Calculated properties

Within DFT (PBEsol), the (11-20) surface of WMo2C2O2 (R-3m) is found to have an E_surf of 3.19 J/m^2.

epsilon-FeSi (110) (P213) was studied in r2SCAN meta-GGA, where its E_surf equals 2.10 J/m^2.

The (100) surface of CaMgHf2O6 (P42/nmc) was studied in r2SCAN meta-GGA (remark: perhaps lowered by a distortion), where its E_surf equals 1.93 J/m^2.

The (010) surface of LaAlBr6 (Pnna) was studied in r2SCAN meta-GGA, where its E_surf equals 0.13 J/m^2.

Hg10GeTcSe4S8 (001) (P1) was studied in r2SCAN+rVV10 (remark: perhaps lowered by a distortion), where its E_surf equals 0.29 J/m^2.

Within r2SCAN+D4, ZnMoTeO6 (001) (P21212) is found to have an E_surf of 0.24 J/m^2.

Within r2SCAN meta-GGA, BeAl2SiO6 (130) (Cmce) is found to have an E_surf of 1.58 J/m^2.

Mg2Ga2Al4O11 (201) (C2/m) was studied in r2SCAN meta-GGA, where its E_surf equals 1.11 J/m^2.

Within r2SCAN+rVV10, scheelite-type PbMoO4 (112) is found to have an E_surf of 0.48 J/m^2.

Sc3WRu4 (101) (P4/mmm) was studied in r2SCAN meta-GGA, where its E_surf equals 2.63 J/m^2.

Within r2SCAN meta-GGA, Li8MgNi (110) (P4/nmm) is found to have an E_surf of 0.58 J/m^2.

Within r2SCAN meta-GGA, La8Rh7 (10-11) (P-3m1) is found to have an E_surf of 0.99 J/m^2.

Pb3Zr6N4 (0001) (P63/mmc) was studied in r2SCAN meta-GGA, where its E_surf equals 0.10 J/m^2.

Bi2MgTe4 (101) (C2/m) was studied in r2SCAN+rVV10, where its E_surf equals 0.42 J/m^2.

VO[BO2F(OH)] (100) (P212121) was studied in r2SCAN+U+rVV10, where its E_surf equals 0.18 J/m^2.

Within r2SCAN meta-GGA, Ni3Ga3Ge2 (11-20) (R-3m) (non-spin-polarized) is found to have an E_surf of 1.20 J/m^2.